Computed values

We ran DFT-HSE06 on interstitial H neighboring a vacant Ga site in 3C-gallium phosphide (charge 0, spin 1, about C3v symmetry, nucleus: P with 1 H at 1.41 Å and 3 Ga at 2.36 Å, 3.94 Å from the atom with the most spin) (remark: the isotropic part lacks core polarization) and found that its eigenvalue of A(³¹P) closest to zero is -11.5 MHz, its median-magnitude eigenvalue of A(³¹P) is -11.5 MHz and its ³¹P principal hyperfine coupling constant (largest in magnitude) is -14.5 MHz.